Calculated properties

barium zinc pyrophosphate (P-1, triclinic), K_{Ba}, growth conditions giving the lowest defect formation energy by r2SCAN with HSE06 band edges (remark: further charges may be stable) => formation energy at the VBM for charge state 0 1.26 eV, formation energy at the VBM for charge state -1 2.75 eV